| compound | space group | system | method | V/N [Å³ per atom] |
|---|---|---|---|---|
| Sr2NiCu | P63/mmc | - | r²SCAN | 30.0 |
| Ge2 N1 Zr6 | P-31m, trigonal | (11-20) biaxial strain, ε = +2% | HSE06 | 20.7 |